crystal & space group & system & functional & remark & surface energy per unit area [J/m²] \\
\hline
trigonal Ta₂NbC₃(10-10) slab & P-3m1 & 8.2 Å film & MS1 & doubtful: it includes the strain energy of another functional's geometry & 3.19 \\